1. a-InZnO (In:Zn = 1:2), O atom (of a hydroxyl; neighbours Zn at 1.96 Å (which has 5 O), Zn at 2.02 Å (4 O), Zn at 2.03 Å (4 O); H at 0.968 Å; 0.97 Å from the defect) at interstitial H (charge +1; as a hydroxyl; nearest metals Zn at 2.5 Å, Zn at 2.6 Å, Zn at 2.6 Å, Zn at 2.7 Å and Zn at 2.9 Å): r²SCAN (remark: such values missed their lab check; a learned potential made the glass) nuclear quadrupole coupling constant C_Q of ¹⁷O -7.16 MHz, η (EFG) 0.22
2. amorphous oxide with a metal composition of In:Ga:Zn = 3:1:2, O atom (bonded to 1 In and 2 Ga; 2.88 Å from the defect) at an O vacancy holding one H (charge -1; as H on metal; the missing O was bonded to 1 In, 1 Ga and 2 Zn; nearest metals Ga at 2.0 Å, Zn at 2.1 Å, Zn at 2.1 Å, In at 2.5 Å and Ga at 3.3 Å): HSE06 on r2SCAN geometries (remark: such values missed their lab check; a learned potential made the glass; it may ionize in a larger cell; metals trap two of the electrons, and in HSE06 such forms are almost never as stable as charge +1) nuclear quadrupole coupling constant C_Q of ¹⁷O 6.30 MHz
3. a-GaZnO (Ga:Zn = 1:5), O atom (bonded to 1 Ga and 3 Zn at 1.87 to 2.06 Å), quenched structure 5, no defects: HSE06 on r2SCAN geometries (remark: such values missed their lab check; a learned potential made the glass) nuclear quadrupole coupling constant C_Q of ¹⁷O 3.46 MHz
4. amorphous In-Ga-Zn oxide (In:Ga:Zn = 2:1:2), O atom (bonded to 3 In; 2.66 Å from the defect) at an O vacancy holding two H (charge 0; as two H on metals; the missing O was bonded to 1 In, 1 Ga and 1 Zn; nearest metals Ga at 1.7 Å, Zn at 2.1 Å, In at 2.2 Å, Zn at 3.4 Å and Ga at 3.5 Å): r²SCAN (remark: such values missed their lab check; a learned potential made the glass) nuclear quadrupole coupling constant C_Q of ¹⁷O 6.06 MHz, η (EFG) 0.49
5. amorphous oxide with a metal composition of In:Ga:Zn = 2:1:3, O atom (bonded to 1 In and 3 Zn; 2.74 Å from the defect) at interstitial H (charge -1; as H on metal; nearest metals Ga at 1.6 Å, In at 1.9 Å, Zn at 2.7 Å, Zn at 3.0 Å and Ga at 3.2 Å): HSE06 on r2SCAN geometries (remark: such values missed their lab check; a learned potential made the glass; usually not the lowest form at this charge) nuclear quadrupole coupling constant C_Q of ¹⁷O 2.25 MHz
6. amorphous oxide with a metal composition of In:Ga:Zn = 4:1:1, O atom (bonded to 2 In and 1 Ga at 1.87 to 2.10 Å), quenched structure 6, no defects: r²SCAN (remark: such values missed their lab check; a learned potential made the glass) nuclear quadrupole coupling constant C_Q of ¹⁷O 4.44 MHz, η (EFG) 0.16
7. amorphous Ga-Zn oxide (Ga:Zn = 5:1), O atom (bonded to 3 Ga; 2.87 Å from the defect) at an O vacancy holding one H (charge +1; as H on metal; the missing O was bonded to 3 Ga; nearest metals Ga at 1.9 Å, Ga at 2.0 Å, Ga at 2.1 Å, Ga at 3.0 Å and Ga at 3.5 Å): HSE06 on r2SCAN geometries (remark: such values missed their lab check; a learned potential made the glass) nuclear quadrupole coupling constant C_Q of ¹⁷O 4.36 MHz
8. a-InZnO (In:Zn = 2:1), O atom (bonded to 3 In and 1 Zn; 3.03 Å from the defect) at an O vacancy (charge +2; the missing O was bonded to 4 In; nearest metals In at 2.3 Å, In at 2.4 Å, In at 2.5 Å, In at 2.8 Å and Zn at 3.4 Å): r²SCAN (remark: such values missed their lab check; a learned potential made the glass) nuclear quadrupole coupling constant C_Q of ¹⁷O -1.89 MHz, η (EFG) 0.77
9. amorphous oxide with a metal composition of In:Ga:Zn = 3:2:1, O atom (bonded to 1 In, 1 Ga and 2 Zn; 2.62 Å from the defect) at an O vacancy holding one H (charge -1; as H on metal; the missing O was bonded to 1 In, 1 Ga and 2 Zn; nearest metals Ga at 1.8 Å, Zn at 1.8 Å, In at 2.4 Å, Zn at 2.4 Å and Ga at 2.6 Å): LAK on r2SCAN geometries (remark: such values missed their lab check; a learned potential made the glass; it may ionize in a larger cell; metals trap two of the electrons, and in HSE06 such forms are almost never as stable as charge +1) nuclear quadrupole coupling constant C_Q of ¹⁷O 1.66 MHz
10. a-InZnO (In:Zn = 1:5), O atom (bonded to 2 In and 2 Zn; 2.93 Å from the defect) at an O vacancy holding one H (charge +1; as H on metal; the missing O was bonded to 4 Zn; nearest metals Zn at 1.9 Å, Zn at 2.0 Å, Zn at 2.0 Å, Zn at 2.6 Å and In at 3.0 Å): HSE06 on r2SCAN geometries (remark: such values missed their lab check; a learned potential made the glass; the sign means little, as η is near 1) nuclear quadrupole coupling constant C_Q of ¹⁷O 2.86 MHz
11. Ga2O3 with an amorphous structure, O atom (bonded to 3 Ga; 3.33 Å from the defect) at an O vacancy (charge +2; the missing O was bonded to 3 Ga; nearest metals Ga at 1.9 Å, Ga at 2.1 Å, Ga at 2.4 Å, Ga at 3.5 Å and Ga at 3.5 Å): r²SCAN (remark: such values missed their lab check; a learned potential made the glass) nuclear quadrupole coupling constant C_Q of ¹⁷O 5.64 MHz, η (EFG) 0.29
12. a-InGaO (In:Ga = 1:2), O atom (bonded to 1 In and 2 Ga; 2.73 Å from the defect) at an O vacancy (charge +2; the missing O was bonded to 3 Ga; nearest metals Ga at 2.2 Å, Ga at 2.6 Å, Ga at 2.6 Å, Ga at 3.1 Å and Ga at 3.2 Å): LAK on r2SCAN geometries (remark: such values missed their lab check; a learned potential made the glass; includes a lasting rearrangement of the glass) nuclear quadrupole coupling constant C_Q of ¹⁷O 3.83 MHz
13. amorphous oxide with a metal composition of In:Ga:Zn = 1:1:2, O atom (bonded to 1 In, 1 Ga and 2 Zn; 2.54 Å from the defect) at interstitial H (charge -1; as a hydroxyl; nearest metals Zn at 2.4 Å, In at 2.6 Å, In at 2.7 Å, Ga at 2.9 Å and Zn at 2.9 Å): LAK on r2SCAN geometries (remark: such values missed their lab check; a learned potential made the glass; it may ionize in a larger cell; metals trap two of the electrons, and in HSE06 such forms are almost never as stable as charge +1; includes a lasting rearrangement of the glass) nuclear quadrupole coupling constant C_Q of ¹⁷O 2.40 MHz
14. amorphous In-Ga-Zn oxide (In:Ga:Zn = 2:3:1), O atom (bonded to 2 Ga and 1 Zn; 3.10 Å from the defect) at an O vacancy (charge +2; the missing O was bonded to 1 In and 2 Ga; nearest metals Ga at 2.3 Å, Ga at 2.4 Å, In at 2.6 Å, Zn at 2.8 Å and Ga at 3.1 Å): HSE06 on r2SCAN geometries (remark: such values missed their lab check; a learned potential made the glass; includes a lasting rearrangement of the glass; the sign means little, as η is near 1) nuclear quadrupole coupling constant C_Q of ¹⁷O -4.31 MHz
15. a-InGaO (In:Ga = 3:1), O atom (bonded to 2 In and 1 Ga; 3.69 Å from the defect) at an O vacancy holding one H (charge -1; as H on metal; the missing O was bonded to 2 In and 2 Ga; nearest metals Ga at 1.8 Å, In at 2.3 Å, In at 2.6 Å, Ga at 3.4 Å and Ga at 3.5 Å): HSE06 on r2SCAN geometries (remark: such values missed their lab check; a learned potential made the glass; the structure isn't a minimum in HSE06; it may ionize in a larger cell; metals trap two of the electrons, and in HSE06 such forms are almost never as stable as charge +1; includes a lasting rearrangement of the glass) nuclear quadrupole coupling constant C_Q of ¹⁷O 5.70 MHz
16. a-InGaO (In:Ga = 1:1), O atom (bonded to 2 In and 2 Ga at 1.89 to 2.29 Å) (the higher in coupling of 2 such), quenched structure 8, no defects: HSE06 on r2SCAN geometries (remark: such values missed their lab check; a learned potential made the glass) nuclear quadrupole coupling constant C_Q of ¹⁷O 2.92 MHz
17. low-density non-crystalline InGaZnO4 (mass density 5.53 g/cm³), O atom (bonded to 1 In, 1 Ga and 2 Zn; 3.18 Å from the defect) at interstitial H (charge -1; as H on metal; nearest metals Ga at 1.5 Å, Ga at 2.7 Å, Ga at 2.8 Å, Ga at 3.2 Å and Zn at 3.3 Å): HSE06 on r2SCAN geometries (remark: such values missed their lab check; a learned potential made the glass; usually not the lowest form at this charge; includes a lasting rearrangement of the glass) nuclear quadrupole coupling constant C_Q of ¹⁷O -2.74 MHz
18. amorphous Ga-Zn oxide (Ga:Zn = 1:2), O atom (bonded to 2 Ga and 1 Zn; 3.62 Å from the defect) at an O vacancy (charge 0; the missing O was bonded to 1 Ga and 3 Zn; nearest metals Ga at 1.4 Å, Zn at 2.0 Å, Zn at 2.4 Å, Zn at 2.5 Å and Ga at 3.4 Å): LAK on r2SCAN geometries (remark: such values missed their lab check; a learned potential made the glass; includes a lasting rearrangement of the glass) nuclear quadrupole coupling constant C_Q of ¹⁷O 4.71 MHz
19. amorphous In2O3, O atom (bonded to 3 In; 3.56 Å from the defect) at interstitial H (charge -1; as a hydroxyl; nearest metals In at 2.5 Å, In at 2.7 Å, In at 2.9 Å, In at 2.9 Å and In at 3.1 Å): LAK on r2SCAN geometries (remark: such values missed their lab check; a learned potential made the glass; the structure isn't a minimum in HSE06; it may ionize in a larger cell; metals trap two of the electrons, and in HSE06 such forms are almost never as stable as charge +1) nuclear quadrupole coupling constant C_Q of ¹⁷O 5.09 MHz
20. a-GaZnO (Ga:Zn = 2:1), O atom (bonded to 2 Ga and 1 Zn; 3.85 Å from the defect) at an O vacancy (charge +2; the missing O was bonded to 2 Ga and 1 Zn; nearest metals Zn at 2.6 Å, Zn at 3.0 Å, Ga at 3.1 Å, Ga at 3.2 Å and Ga at 3.6 Å): r²SCAN (remark: such values missed their lab check; a learned potential made the glass) nuclear quadrupole coupling constant C_Q of ¹⁷O 5.54 MHz, η (EFG) 0.30
21. a-InZnO (In:Zn = 5:1), O atom (bonded to 3 In; 3.17 Å from the defect) at an O vacancy (charge 0; the missing O was bonded to 3 In; nearest metals In at 1.6 Å, In at 1.7 Å, In at 2.0 Å and In at 3.8 Å): LAK on r2SCAN geometries (remark: such values missed their lab check; a learned potential made the glass) nuclear quadrupole coupling constant C_Q of ¹⁷O 3.30 MHz
22. a-GaZnO (Ga:Zn = 1:1), O atom (bonded to 3 Zn; to 1 Ga and 2 Zn without the defect; 3.58 Å from the defect) at an O vacancy (charge +2; the missing O was bonded to 2 Ga and 1 Zn; nearest metals Zn at 1.6 Å, Ga at 2.2 Å, Ga at 2.6 Å, Zn at 3.2 Å and Ga at 3.3 Å): r²SCAN (remark: such values missed their lab check; a learned potential made the glass; includes a lasting rearrangement of the glass) nuclear quadrupole coupling constant C_Q of ¹⁷O 4.89 MHz, η (EFG) 0.86
23. amorphous In-Ga-Zn oxide (In:Ga:Zn = 3:1:1), O atom (bonded to 1 In, 1 Ga and 1 Zn at 1.82 to 2.09 Å) (the lower in coupling of 2 such), defect-free, quenched sample 8: HSE06 on r2SCAN geometries (remark: such values missed their lab check; a learned potential made the glass) nuclear quadrupole coupling constant C_Q of ¹⁷O -3.88 MHz
24. amorphous In-Zn oxide (In:Zn = 1:3), O atom (bonded to 3 In; 2.98 Å from the defect) at interstitial H (charge +1; as a hydroxyl; nearest metals Zn at 2.4 Å, Zn at 2.5 Å, In at 2.6 Å, In at 2.7 Å and In at 2.7 Å): LAK on r2SCAN geometries (remark: such values missed their lab check; a learned potential made the glass) nuclear quadrupole coupling constant C_Q of ¹⁷O 4.31 MHz